{"compound": "second transition state in the aqueous oxidation of the Si-H bond of SiH2(GeH3)-H (a cluster model of SiGe) by H2O2 with F⁻", "system": "3 further explicit waters, etchant at 1 mol/L, its parts already together, multistep oxidation; at this point: H-O forms, Si-H breaks, O-O breaks and H transfer", "method": "ωB97M-V/SMD//B3LYP-D4", "Si-H Wiberg bond order (bond to the leaving group)": 0.65, "intrinsic atomic orbital charge on the central Si [e]": 0.73, "intrinsic atomic orbital charge on the leaving H [e]": -0.13}